Simulation summary

crystal, method, remark, result
SiH₂(CH₃)₂* on Mo(110), rev-vdW-DF2, "some starts fell apart, so it may be short-lived", ZPE change on adsorption -0.06 eV; Bader charge on the adsorbate (net) -0.54 e; work function change upon adsorption at one adsorbate per 1.12 nm² -0.47 eV; highest-frequency harmonic mode of the adsorbate 3018 cm^-1
SiBrI₃* on Si-terminated t-MoSi₂(112), rev-vdW-DF2, -, ZPE change on adsorption 0.01 eV; Bader charge on the adsorbate (net) -0.05 e; work function change upon adsorption at one adsorbate per 1.24 nm² -0.14 eV; highest-frequency harmonic mode of the adsorbate 427 cm^-1